Computed values

Within ωB97M-V//r2SCAN+rVV10 with a CCSD(T) cluster correction, the reaction GeCl2(g) + H* → GeHCl2* (insertion in a surface bond) at a surface Ge atom on Ge(110) surface with H termination (periodic surface cell, 1.36 nm²) (remark: not checked against measurements) is found to have an activation energy from the adsorbed state of 1.26 eV, a relative energy of the transition state (zero = separated reactants) of 0.78 eV and an energy barrier of the reverse step of 1.87 eV. The etch step (*Si)2(*SiH)SiH + Cl2(g) → (*Si)2SiHCl + *SiHCl (Cl2 breaking the Si-Si dimer bond) on (2×1)-reconstructed Si(100) carrying one H on every dimer atom (1.18 nm^2 surface supercell) was studied in HSE06-D3(BJ)//r2SCAN+rVV10 with a CCSD(T) cluster correction (remark: r2SCAN+rVV10 missed its lab check on barriers; a lower path may exist), where its activation energy from the adsorbed state equals 0.74 eV, its apparent activation barrier relative to the separated reactants equals 0.53 eV, its Eb,rev equals 4.05 eV and its overall activation barrier (maximum energy increase from any state to a subsequent one) equals 0.74 eV. Within HSE06-D3(BJ)//r2SCAN+rVV10, the etch step (*O)3GeF + HF(g) + H2O(g) → (*O)2GeF2 + *OH + H2O(g) (HF breaking the Ge-O back bond, with H2O as the proton's relay; Ge in place of the reacting Si atom) on α-cristobalite SiO2(101) surface with 4.9 single silanols/nm² (supercell cross-section 1.63 nm²) (remark: r2SCAN+rVV10 missed its lab check on barriers; a barrierless path may exist; a higher saddle may lie on the way; a lower path may exist; the saddle covers only a later part of the step) is found to have an activation energy from the adsorbed state of 1.08 eV and a transition state energy ETS referenced to the free reactants of -0.24 eV. Within RPBE//r2SCAN+rVV10, the reaction Mg(C5H5)2(g) + NH2* → NH(MgC5H5)* + C5H6(g) (exchange with a surface group; the two bonds swap partners) at a surface Ga atom on otherwise clean Al0.25Ga0.75N(10-10) (a neighbouring N bears H, 1.29 nm² cell) (remark: not checked against measurements; a higher saddle may lie on the way; crowded by its periodic images; one random arrangement of the alloy; the saddle covers only a later part of the step) is found to have an E_act, measured from the start of the reaction coordinate of 1.59 eV, a relative energy of the transition state (zero = separated reactants) of 0.17 eV and an Eb,rev referenced to the adsorbed products of 0.87 eV. Within r2SCAN+rVV10, the reaction N-H* + Hf(OtBu)4 → N-Hf(OtBu)3* + tBuOH (Hf(OtBu)4 = tetrakis(tert-butoxo)hafnium) at a full inhibitor layer of acetic acid (bound by AcOH + NH2* → C2H3O2* + NH3; 4.3 per nm²) on amorphous Si3N4 surface with 4.3 NH2 nm⁻² and 4.3 NH nm⁻² (simulation cell cross-section 1.16 nm²) (remark: not checked against measurements; crowded by its periodic images; from a constrained structure, not a true saddle; its edge-sharing tetrahedra may be unusually reactive; one patch of a glass that a learned potential made; the slab has a lower form) is found to have an activation barrier from the adsorbed state of 2.53 eV. Within HSE06-D3(BJ)//r2SCAN+rVV10, the reaction O-H* + AlEt3 → O-AlEt2* + C2H6 (first ligand exchange) on amorphous HfO2 surface with an OH density of 6.7 nm⁻² (periodic surface cell, 1.19 nm²) (remark: r2SCAN+rVV10 missed its lab check on barriers; one patch of a glass that a learned potential made) is found to have an activation energy from the adsorbed state of 0.57 eV, a relative energy of the transition state (zero = separated reactants) of -1.57 eV and an Eb,rev referenced to the adsorbed products of 2.20 eV. Within HSE06-D3(BJ)//r2SCAN+rVV10 with a ωB97M-V cluster correction, the etch step H2O2(g) → H2O (near the surface, with no covalent bond to it) + O (on its neighbour Si and a further Si), with the surface's Si-Si parted (the first reaction of H2O2 near the Ge-Si back bond of (*Si)2(*SiH)GeH) on Si0.5Ge0.5(100) (2×1) reconstruction with one H on each atom of the dimers (at a site where one Si atom starts bonded to Si at 2.35, Ge at 2.38, Ge at 2.40, Ge at 2.41 Å, 1.22 nm² cell) (remark: r2SCAN+rVV10 missed its lab check on barriers; another bond may react more easily; one random arrangement of the alloy) is found to have an activation energy from the adsorbed state of 1.19 eV, an apparent activation barrier relative to the separated reactants of 0.93 eV, an Eb,rev of 6.13 eV and an overall activation barrier (maximum energy increase from any state to a subsequent one) of 1.19 eV. The reaction AsH3(g) → AsH2* + H* (dissociative adsorption) at the two atoms of one dimer (bare Si and bare Si) on clean Si(001)-(2×1) with one As atom in the nearest equivalent top-layer site not bonded to the reaction site (periodic surface cell, 2.36 nm²) was studied in r2SCAN+rVV10 (remark: this method missed its lab check on barriers; a lower path may exist; the adsorbed state is at another site), where its activation energy from the adsorbed state equals 0.65 eV.